## the gas-phase dissociative ionization e⁻ + TiF4(NCMe) → TiF3(NCMe)⁺ + F + 2 e⁻, NCMe: acetonitrile
B2GP-PLYP-D3(BJ)//ωB97X-D3(BJ) results
remark: not checked against measurements
0 K thermochemical threshold energy: 12.19 eV

## dissociative electron attachment to gas-phase SnCl2(py) yielding SnCl2⁻ and pyridine, py: pyridine
r2SCAN-D4//ωB97X-D3(BJ) results
remark: not checked against measurements
0 K thermochemical threshold energy: -0.62 eV

## gas-phase dissociative electron attachment e⁻ + HfCp(OH)3 → Hf(OH)3⁻ + Cp
ωB97M-V//ωB97X-D3(BJ) results
remark: not checked against measurements
0 K thermochemical threshold energy: 3.74 eV

## gas-phase dissociative ionization e⁻ + PH2(NHMe) → PH(NHMe) + H⁺ + 2 e⁻
ωB97M-V//ωB97X-D3(BJ) results
remark: not checked against measurements
0 K thermochemical threshold energy: 16.65 eV

## reaction CF3CF=CHF(g) + e⁻ → CF3CFCF⁻(g) + H(g), parent molecule: (Z)-1,2,3,3,3-pentafluoropropene
r2SCAN-D4//ωB97X-D3(BJ) results
remark: not checked against measurements
0 K thermochemical threshold energy: 2.18 eV

## the gas-phase dissociative electron attachment e⁻ + CoCp(CNMe) → CoCp + CNMe⁻ (as loosely held pieces), CNMe: methyl isocyanide
B2GP-PLYP-D3(BJ)//ωB97X-D3(BJ) results
remark: not checked against measurements
0 K thermochemical threshold energy: 2.40 eV

## gas-phase DEA reaction e⁻ + RhH → Rh⁻ + H
CCSD(T)//ωB97X-D3(BJ) results
remark: not checked against measurements; an atom's spin-orbit lowering may be too small
0 K thermochemical threshold energy: 1.75 eV

## the gas-phase dissociative ionization e⁻ + PO(OH)2 → P(OH)2 + O⁺ + 2 e⁻
B2GP-PLYP-D3(BJ)//ωB97X-D3(BJ) results
remark: not checked against measurements
0 K thermochemical threshold energy: 19.00 eV

## the gas-phase dissociative electron attachment e⁻ + NiBr(NH2) → NiBr⁻ + NH2
ωB97M-V//ωB97X-D3(BJ) results
remark: not checked against measurements; a ground state's spin is unsure
0 K thermochemical threshold energy: 1.59 eV

## the gas-phase dissociative ionization e⁻ + GaMe2(Me-amd) → GaMe2 + Me-amd⁺ (rearranged) + 2 e⁻, Me-amd: N,N'-dimethylacetamidinato
B2GP-PLYP-D3(BJ)//ωB97X-D3(BJ) results
remark: not checked against measurements
0 K thermochemical threshold energy: 12.44 eV

## ionizing electron–TiF(OH)3 collision producing TiF(OH)2 + OH⁺ + 2e in the gas phase
PBE0-D3(BJ)//ωB97X-D3(BJ) results
remark: not checked against measurements
0 K thermochemical threshold energy: 17.36 eV

## gas-phase ion-pair formation e⁻ + MgCl(NEt2) → Mg(NEt2)⁺ (rearranged) + Cl⁻ + e⁻
ωB97M-V//ωB97X-D3(BJ) results
remark: not checked against measurements
0 K thermochemical threshold energy: 7.89 eV

## VBr2⁺ + O + 2e⁻ channel in electron ionization of gaseous VOBr2
CCSD(T)//ωB97X-D3(BJ) results
remark: not checked against measurements; some of this molecule's thresholds have a large triples correction
0 K thermochemical threshold energy: 14.93 eV

## the gas-phase dissociative electron attachment e⁻ + SiMe2(iPr) → SiMe(iPr) + CH3⁻
B2GP-PLYP-D3(BJ)//ωB97X-D3(BJ) results
remark: not checked against measurements
0 K thermochemical threshold energy: 2.76 eV

## SnH2(SiH3)⁻ formation by electron attachment to gas-phase SnH3(SiH3) with loss of a neutral hydrogen atom
ωB97M-V//ωB97X-D3(BJ) results
remark: not checked against measurements
0 K thermochemical threshold energy: 0.99 eV

## gas-phase dissociative electron attachment e⁻ + SiHMeCl2 → SiHMeCl⁻ + Cl
r2SCAN-D4//ωB97X-D3(BJ) results
remark: not checked against measurements
0 K thermochemical threshold energy: 3.28 eV

## gas-phase dissociative electron attachment e⁻ + SiMe2(nBu) → SiMe2 + nBu⁻
B2GP-PLYP-D3(BJ)//ωB97X-D3(BJ) results
remark: not checked against measurements
0 K thermochemical threshold energy: 2.67 eV

## the gas-phase dissociative ionization e⁻ + BO(OH) → B(OH) + O⁺ + 2 e⁻
B2GP-PLYP-D3(BJ)//ωB97X-D3(BJ) results
remark: not checked against measurements
0 K thermochemical threshold energy: 21.37 eV

## gas-phase dissociative ionization e⁻ + SiCl2(OMe) → SiCl2 + OCH3⁺ (rearranged) + 2 e⁻
CCSD(T)//ωB97X-D3(BJ) results
remark: not checked against measurements
0 K thermochemical threshold energy: 10.20 eV

## gas-phase dissociative ionization e⁻ + ZnMe(nBu) → Zn(nBu)⁺ + CH3 + 2 e⁻
B2GP-PLYP-D3(BJ)//ωB97X-D3(BJ) results
remark: not checked against measurements
0 K thermochemical threshold energy: 9.78 eV

## SiF3⁺ + O + 2e⁻ channel in electron ionization of gaseous SiF3O
ωB97M-V//ωB97X-D3(BJ) results
remark: not checked against measurements
0 K thermochemical threshold energy: 14.02 eV

## the gas-phase dissociative ionization e⁻ + ZrCl(OMe) → Zr(OMe)⁺ + Cl + 2 e⁻
CCSD(T)//ωB97X-D3(BJ) results
remark: not checked against measurements; a ground state's spin is unsure
0 K thermochemical threshold energy: 11.12 eV

## gas-phase dissociative ionization e⁻ + Pt(MeCp)Me3 → Pt(MeCp)Me2⁺ + CH3 + 2 e⁻
PBE0-D3(BJ)//ωB97X-D3(BJ) results
remark: not checked against measurements
0 K thermochemical threshold energy: 8.81 eV

## electron-attachment-induced cleavage of vapor-phase SiHF2Br into neutral SiHFBr and the atomic fluorine anion
CCSD(T)//ωB97X-D3(BJ) results
remark: not checked against measurements
0 K thermochemical threshold energy: 3.47 eV

## the gas-phase dissociative electron attachment e⁻ + RhCp(PH3) → Rh(PH3) + Cp⁻
B2GP-PLYP-D3(BJ)//ωB97X-D3(BJ) results
remark: not checked against measurements; a ground state's spin is unsure
0 K thermochemical threshold energy: 1.08 eV

## gas-phase dissociative electron attachment e⁻ + Mo(MeCp)(NO) → Mo(MeCp)⁻ + NO
PBE0-D3(BJ)//ωB97X-D3(BJ) results
remark: not checked against measurements; a ground state's spin is unsure
0 K thermochemical threshold energy: 2.63 eV

## gas-phase ion-pair formation e⁻ + Ti(MeCp)Cl3 → Ti(MeCp)Cl2⁺ + Cl⁻ + e⁻
PBE0-D3(BJ)//ωB97X-D3(BJ) results
remark: not checked against measurements
0 K thermochemical threshold energy: 7.63 eV

## gas-phase ion-pair formation e⁻ + Ga(NEt2)3 → Ga(NEt2)2⁻ + NEt2⁺ (rearranged) + e⁻
r2SCAN-D4//ωB97X-D3(BJ) results
remark: not checked against measurements
0 K thermochemical threshold energy: 6.58 eV

## the gas-phase dissociative ionization e⁻ + TiCpBr → TiCp + Br⁺ + 2 e⁻
CCSD(T)//ωB97X-D3(BJ) results
remark: not checked against measurements; a ground state's spin is unsure
0 K thermochemical threshold energy: 16.56 eV

## gas-phase ion-pair formation e⁻ + Zr(iPr)Cl3 → Zr(iPr)Cl2⁺ + Cl⁻ + e⁻
B2GP-PLYP-D3(BJ)//ωB97X-D3(BJ) results
remark: not checked against measurements
0 K thermochemical threshold energy: 8.14 eV

## gas-phase ion-pair dissociation e⁻ + HfCl3(NCO) → HfCl2(NCO)⁺ + Cl⁻ + e⁻
B2GP-PLYP-D3(BJ)//ωB97X-D3(BJ) results
remark: not checked against measurements
0 K thermochemical threshold energy: 9.33 eV

## gas-phase ion-pair dissociation e⁻ + WF2Cl3 → WF2Cl2⁺ + Cl⁻ + e⁻
B2GP-PLYP-D3(BJ)//ωB97X-D3(BJ) results
remark: not checked against measurements
0 K thermochemical threshold energy: 8.03 eV